fluorinated m-ZrO2(-111), F areal density 18.0 × 10¹⁴ cm⁻², reaction Zr(THF)* + THF(g) → Zr(THF)2* at a top Zr atom (originally bonded to 6 F; already out on the surface, 6.4 Å from its lattice site), reconstructed surface, 1.33 nm² cell by ωB97M-V//r²SCAN+rVV10 (remark: not checked against measurements; includes a rearrangement of the surface; the last uptake includes an O atom's return to its site; the surface has many rebuilt forms, and lower ones may exist; the surface is metastable, as it has a lower form) => reaction energy of the ligand's uptake -1.76 eV